DFT-r2SCAN run on AuAgIn (space group I4mm) finished: electronic DOS in a window of about ±0.4 eV centered on the Fermi energy = 0.310 states/eV per atom
DFT-r2SCAN run on NiAl7 (space group Fm-3m) finished: unit cell dimension a = 7.802 Å
r2SCAN+D3(BJ)-ATM run on TiSi3C4 (space group Cm), (010) surface, 7.8-Å-thick slab finished: conduction band minimum below the vacuum level = 3.66 eV
PET-MAD-S 1.6 (machine-learned potential) run on SrMgGe3 (space group Cmcm), (110) surface, 8.5-Å-thick slab finished: surface energy = 0.78 J/m^2
TM run on YTi2Rh2 (space group I4/mmm), (100) surface, 8.4-Å-thick slab (remark: doubtful: it includes the strain energy of another functional's geometry) finished: surface energy = 2.01 J/m^2
DFT-HSE06 run on AuCu4Mg4 (space group I4/mmm) finished: calculated band-gap energy = 0.00 eV
PET-OMat-S (machine-learned potential) run on Mg2Cd2Se3Te (space group Cm), neutral Se vacancy (next to 3 Cd and 1 Mg), vs. pure elements, 32 atoms/cell finished: ΔE_f = 2.90 eV
DFT-r2SCAN run on RbGdTe4 (space group P4/nbm), (100) surface, 10.1-Å-thick slab (remark: doubtful: it includes the strain energy of another functional's geometry) finished: surface energy = 0.37 J/m^2
DFT-PBEsol run on TiGe3O8 (space group P2/m), neutral Ti vacancy, 48-atom cell (remark: doubtful: the moment doesn't fit the electron count, so bands are partly filled on this k-mesh) finished: net magnetic moment of the simulation cell (spin only) = 2.666 μ_B, max. atomic spin moment m_s = 0.370 μ_B
DFT-HSE06 run on BaPdNiZn (space group R3m) finished: electronic DOS in a window of about ±0.2 eV centered on the Fermi energy = 0.372 states/eV per atom, ⟨v_F⟩ = 7.234 10⁵ m/s
DFT-r2SCAN run on Sc3PdO (space group Cmcm) finished: unit cell dimension a = 3.336 Å, b = 11.58 Å, c = 8.560 Å, crystallographic density D_x = 5.169 g/cm^3, mean distance to the closest neighbouring atom = 2.353 Å, shortest nearest-neighbor distance = 2.225 Å
DFT-r2SCAN run on CaLa3Pt2Si2 (space group Pm) finished: E_form = -0.97 eV per atom
HSE12 run on Sr4HgPb2 (space group R-3m), (0001) surface, 9.2-Å-thick slab finished: ionization energy = 2.70 eV
HISS run on GaAl2N2P (space group P3m1), (11-20) surface, 6.7 Å film finished: conduction band minimum below the vacuum level = 3.42 eV
DFT-r2SCAN run on La2VIr4Si3 (space group P-4m2), Ga atom occupying a Si lattice site (5-fold site), 1 out of 9 finished: unit cell dimension a = 4.183 Å, c = 10.21 Å, ⟨d_NN⟩ (dopant site, 5-fold coordination) = 2.534 Å, relative change in mean atomic volume = 0.737 %
DFT-PBEsol run on ordered Hf0.5Zr0.5N (space group P-6m2), Pb atom occupying a Hf lattice site, 1 out of 9 finished: electronic DOS in a window of about ±0.4 eV centered on the Fermi energy = 0.261 states/eV per atom